Simulation summary

## AgCuIn2Pt4 [P4/mmm], -1.5% axial strain in the [110] direction
DFT-LDA results
⟨ε⊥⟩: 0.499 %